DFT results

r²SCAN+rVV10 predicts that Br3LiNaTl in P21/m has a n(Tl 6s) per atom summed over filled states of 1.9, an occupied Tl 6s band center relative to the valence band maximum of -3.31 eV, a n(Tl 6p) per atom summed over filled states of 0.8, a n(Br 4p) per atom summed over filled states of 5.6 and an occupied Br 4p band center relative to the valence band maximum of -1.54 eV.
r2SCAN gives O9W2Y2 in P21/c a calculated lowest direct bandgap of 3.64 eV and a calculated band gap with SOC of 3.62 eV.
r²SCAN+rVV10 shifted to the HSE06 gap predicts that AuO2Rb5Te in P4/mmm has an ordinary index no at 589 nm (E ⊥ c) of 1.84 and a real part of the refractive index for E ∥ c at 589 nm of 1.99.
r2SCAN predicts that Fe4MnV in P2/c has a formation energy from the elements of 0.02 eV atom⁻¹.
r2SCAN gives Mg3AgGa12 in P4/mmm a Fermi-level density of states of 0.32 per eV per atom.
r²SCAN+rVV10 gives Se2TeTl2 in C2/c a formation energy from the elements of -0.25 eV atom⁻¹.
r2SCAN gives N3V4 in I4/mmm an interband ε2 at 0.5 eV of 50, an interband ε2 at 0.75 eV of 46, an interband ε2 at 1 eV of 45, an interband ε2 at 1.25 eV of 44, an interband ε2 at 1.5 eV of 41 and an interband ε2 at 2 eV of 27.
r²SCAN + spin-orbit coupling gives CsF7Hg2Na2 in I4/mmm a VB spin splitting of 0.00 meV, an α (VB spin splitting) of 0.00 eV Å, a conduction-electron spin splitting of 0.00 meV and a spin-splitting strength α in the conduction band of 0.00 eV Å.
r2SCAN predicts that TiAu3 in Pmmn has a K0 of 160 GPa.
r²SCAN+rVV10 gives CuLaSrTe3 in P21/m a calculated bandgap of 0.62 eV.
r²SCAN+U predicts that CeI6LiRb2 in Fm-3m has a distance between the nearest lithium and iodine atoms of 2.96 Å, a distance between the nearest cerium and iodine atoms of 3.11 Å and a distance between the nearest rubidium and iodine atoms of 4.29 Å.
r2SCAN gives Y3Zn in Immm an interband ε2 at 3 eV of 11 and an interband ε2 at 5 eV of 5.3.